Computed values

With r2SCAN+rVV10, we obtain for a C atom (bonded to H and 2 C, and to Si of the surface; one of 4 alike) of intact adsorbed benzene on bare Si(100), with buckled dimers (p(2×2)) (coverage 0.85 per nm²) a bonded C–H distance of 1.09 Å, a shortest C–C bond of 1.49 Å, a max. C-C bond distance of 1.57 Å, a C–Si(surf) bond length of 1.96 Å and a vertical distance above the highest heavy atom of the adsorbate-free surface of 1.4 Å.
Calculations on a freestanding (0001)-oriented film of wurtzite AlN (P63mc, 6 cation layers thick) (3 each of F⁻ and H⁺ adsorbed on the positive and negative surfaces, respectively, per 2×2 cell of 33 Å²) with PBEsol on r2SCAN+rVV10 geometries (remark: not checked against measurements; sensitive to the arrangement of H) yield a vacuum level difference between the polar faces (positive minus negative) of 5.26 eV.
Calculations on a free-standing (111) film of 5 cation layers cut from polar orthorhombic (Pca21) HfO2 (polar axis c, with 4 H2O taken up on each face per 45 Å² cell) with r2SCAN+rVV10 (remark: not checked against measurements; includes the effect of the field from its faces' net charge) yield a surface excess energy per unit area relative to the parent crystal and gaseous H2O at 0 K, averaged over both sides of -0.146 J/m^2 and a formation energy relative to monoclinic P21/c bulk and gas-phase H2O at 0 K of 3.9 meV per cation.
Calculations on N on O's site in a stack of amorphous HfO2 and amorphous SiO2 between TiN(001) electrodes with 1.7 more O per nm² (10.5 Å from the electrode's outer plane at interface 1 (with the amorphous HfO2) and 1.7 Å from the boundary between the oxides, in the amorphous HfO2, at a site bonded to 3 Hf, 8.6×10¹³ per cm²) with r2SCAN meta-GGA (remark: one site in one model; includes a wider rearrangement of the stack; not checked against measurements) yield a defect formation energy at the electrode Fermi level, referenced to N2 and O2 molecules of 2.43 eV.
With HSE06-D3(BJ)//r2SCAN+rVV10, we obtain for the reaction SiH2CH3* → SiH(CH3)* + H* (decomposition of an adsorbed fragment; the group's H moves to a surface Si atom that is three or more bonds from its site, and its Si atom bonds to a surface Ge atom that is two bonds from its site) at the two atoms of one dimer (Si-SiH2CH3 and Si-H) on otherwise clean Si0.5Ge0.5(001)-2×1, strained to the lattice of Si (−2.0%) (2.36 nm² cell) (remark: not checked against measurements; one random arrangement of the alloy) a reaction energy for forming the product at the most favourable site found of -0.55 eV.
With ωB97M-V//ωB97X-D3(BJ), we obtain for the gas-phase EI fragmentation HCOF + e⁻ → [FCO]⁺ + H + 2e⁻ (remark: not checked against measurements) a minimum energy thermochemically required for the reaction at 0 K of 13.62 eV.
With ωB97X-D3(BJ), we obtain for the product complex of the gas-phase reaction CH3CH2SH + Si(OH)3(Si(OH)3) → SiH(OH)3 + Si(OH)3(SCH2CH3) (singlet; second reactant: a molecular model of an oxygen vacancy, which is an Si-Si bond; surface modeled: silica) a ΔS(298 K, 1 bar) relative to separated reactants of -182.0 J/(mol K) and an overall charge on the first reactant's atoms by Hirshfeld (stockholder) partitioning of -0.12 e.
With rev-vdW-DF2, we obtain for the reaction Ru(tmm)(CO)3* + O* → Ru(CH2C(CH)CH2)(CO)3* + OH* on Ru(0001) precovered with 10.1 O per nm² (1.59 nm² cell, tmm: trimethylenemethane) a C-H separation at the saddle point for the dissociating bond of 1.48 Å, a r(H···O) of the newly forming bond in the transition structure of 1.14 Å, an imaginary frequency of the transition state (magnitude, rigid slab) of 1026 cm-1, a net Bader charge on the adsorbate in the activated complex of -0.72 e and a zero-point energy correction to the forward activation energy of -0.16 eV.